Simulation summary

## V-Pd compound VPd2 (Immm)
PBEsol+DMFT results
max. long-lived d moment (PM state): 0.637 μ_B
largest instantaneous d-shell moment m_inst: 2.100 μ_B
quasi-particle mass in units of the bare band mass: 1.492